crystal; space group; functional; result
natisite-type Li₂TiSiO₅; -; r2SCAN; "electric field gradient Vzz at Li 0.23 ×10²¹ V/m²; ηQ(Li) 0.19; magnitude of the Li quadrupole coupling constant 0.219 MHz; frequency of the uppermost Li NQR line 0.110 MHz; electric field gradient Vzz at Ti 1.75 ×10²¹ V/m²; ηQ(Ti) 0.00"
orthorhombic CuRhGeS₄; Imma, no. 74; r2SCAN; "electric field gradient Vzz at Cu -0.153 ×10²¹ V/m²; ηQ(Cu) 0.14; magnitude of the Cu quadrupole coupling constant 0.813 MHz; frequency of the uppermost Cu NQR line 0.408 MHz; electric field gradient Vzz at Rh -2.61 ×10²¹ V/m²; ηQ(Rh) 0.92"
monoclinic CoNi₈Cu₂; C2/m, no. 12; r2SCAN; "electric field gradient Vzz at Co -3.03 ×10²¹ V/m²; ηQ(Co) 0.98; magnitude of the Co quadrupole coupling constant 30.7 MHz; frequency of the uppermost Co NQR line 5.90 MHz; electric field gradient Vzz at Cu 0.37 ×10²¹ V/m²; ηQ(Cu) 0.80"
trigonal Ra₃Ga₂Ge₄O₁₄; P321, no. 150; r2SCAN; "electric field gradient Vzz at Ra -39.4 ×10²¹ V/m²; ηQ(Ra) 0.93; electric field gradient Vzz at Ga -7.06 ×10²¹ V/m²; ηQ(Ga) 0.00; magnitude of the Ga quadrupole coupling constant 29.2 MHz; frequency of the uppermost Ga NQR line 14.6 MHz"